First-principles data

According to r²SCAN, BaAg2GeSeS3 [Cm] (remark: doubtful: the cell and its end members may not have kept one structure) has an alloy formation enthalpy from the I-42m parent compounds BaAg2GeS4 and BaAg2GeSe4 of 4.336 meV/atom. At the r2SCAN+SOC level, BaSbAs [P2_1/m] (remark: doubtful: it includes the strain energy of another functional's geometry) shows an E_form of -1.0 eV per atom. According to r²SCAN, Au substituting for Mg in Mg2C3 [Pnnm] (1 in 12) has an a-axis length of 5.315 Å, a unit-cell edge length b of 6.505 Å, a unit-cell edge length c of 3.646 Å, an average distance from the dopant site to its 5 nearest neighbors of 2.387 Å and a relative change in volume per atom of 1.042 %. According to LAK, InBi3Te4 [I4/mmm] (remark: doubtful) has a DOS near E_F (about ±0.4 eV) of 0.458 states/eV per atom.